Crystal & Symmetry & Case & Method & Remark & Result \\
\hline
CsNa2Bi & R-3m & - & HSEsol & - & theoretical largest energy gap near the Fermi level 0.307 eV; theoretical gap between the highest occupied and lowest unoccupied levels 0.307 eV \\
MnCoPt2Ni2(110) & P2/m & 13.7 Å slab & DFT-LDA & - & net magnetic moment μ 1.17 μB/atom \\
L21 MnFe2Si & - & point defect Lu_Mn, site fraction 1/8 & DFT (PBEsol) & - & ΔE_sub 0.52 eV \\
Sr4CaZn & P4/mmm & - & DFT-LDA & - & volume 37.7 A^3/atom \\
CsAcS2(11-20) & R-3m & 6.6 Å slab & HSE06 hybrid DFT & - & surface formation energy 0.63 J m-2 \\
Nb3TeCl7 & P-3m1 & 2D sheet, 1L & r2SCAN+rVV10 & doubtful & VBM depth below vacuum 5.69 eV \\
In4N2AsSb & Pmm2 & - & rMS-RPBEl & - & density of states N(E) averaged over approximately E_F ± 0.4 eV 0.224 states/eV per atom \\
In2Al2PSb3(010) & Cm & 4.4 Å slab & HSEsol & doubtful: it includes the strain energy of another functional's geometry & surface formation energy 0.51 J m-2 \\
HfTiB4(100) & I-4m2 & 6.4 Å slab & SevenNet-0+D3(BJ) (machine-learned potential) & - & surface formation energy 3.78 J m-2 \\
Cs4Re6Se13 & C2/c & - & r2SCAN meta-GGA & - & E_f -0.81 eV per atom \\
Mg4Y3Cu2(100) & C2/m & 7.7 Å slab & DFT-LDA & doubtful: it includes the strain energy of another functional's geometry & surface formation energy 0.99 J m-2 \\
Mo4MnB2Si & Fmmm & point defect Re_Mo, site fraction 1/16 & HSE06 hybrid DFT & not the ground state & density of states N(E) averaged over approximately E_F ± 0.4 eV 0.386 states/eV per atom; spin polarization P close to the Fermi level 20.82 %; cell spin magnetic moment 12.82 μ_B; largest single-site spin moment (m_max) 3.364 μ_B \\
Ag5AuSn2 & Amm2 & - & r2SCAN meta-GGA & doubtful: the cell and its end members may not have kept one structure & excess enthalpy over a mechanical mixture of Cmcm Au3Sn and Cmcm Ag3Sn -6.532 meV per atom \\
CaMnNiP2(100) & I-4m2 & 3.8 Å slab & DFT (PBEsol) & - & work function Φ 3.48 eV \\
WRh3 & P63/mmc & - & r2SCAN+rVV10 & - & density of states N(E) averaged over approximately E_F ± 0.4 eV 0.675 states/eV per atom \\
Li3ScBi2 & C2/m & - & r2SCAN meta-GGA & doubtful: the average over energy may be far from the value at the Fermi level itself, and can even change the other way & density of states N(E) averaged over approximately E_F ± 0.4 eV 0.200 states/eV per atom \\